An ultrathin sheet of SnGeSb₄Te₈ (uniaxial strain of +2% parallel to the shortest primitive vector, no Poisson relaxation) was studied in PBE, where its mh* (harmonic average over directions) equals 0.433 m_e, its strain-induced change in total energy equals 2.078 meV per atom and its σ2D (uniaxial, tensile positive) equals 1.591 N/m. An ultrathin sheet of InSe (-1.5% in-plane biaxial strain) was studied in PW91, where its mh* (harmonic average over directions) equals 4.630 m_e. RbOH (Cmcm) (applied [010]–[001] shear of +3%) was studied in optB86b-vdW, where its mh* (harmonic average over directions) equals 1.925 m_e. Within PBEsol, ScInGaN3 (P3m1) (-1.6% biaxial strain in the (10-10) plane) (remark: doubtful) is found to have a mh* (harmonic average over directions) of 0.675 m_e. Within r2SCAN+D3(BJ), BiNbC₂ (P6₃mc) is found to have a mh* (harmonic average over directions) of 0.438 m_e. Na₃SbS₃ (R3c) was studied in PBEsol, where its mh* (harmonic average over directions) equals 1.605 m_e. Within PBE, BaCaHf₂O₆ (P4/mmm) (remark: doubtful) is found to have a mh* (harmonic average over directions) of 1.248 m_e. Within PBE, W₃MoO₁₂ (I4mm) (remark: doubtful: the gap is so narrow that the bands may be inverted) is found to have a mh* (harmonic average over directions) of 1.626 m_e. Within PBE+U, LiMgHBr₂ (P2/m) (remark: doubtful) is found to have a mh* (harmonic average over directions) of 1.317 m_e. Within PBEsol, β-SbO₂ (C2/c) (under uniaxial strain of +0.8% in the [001] direction) is found to have a mh* (harmonic average over directions) of 1.309 m_e, a strain-induced change in total energy of 0.247 meV per atom and a uniaxial stress (tension positive) of 1.056 GPa. Within WC, Li4PCl (R-3m) (remark: doubtful) is found to have a mh* (harmonic average over directions) of 0.477 m_e. monoclinic K₂SnBr₆ ((001) in-plane biaxial strain of -1.5%, no out-of-plane cell relaxation) was studied in PBEsol (remark: doubtful), where its mh* (harmonic average over directions) equals 2.627 m_e.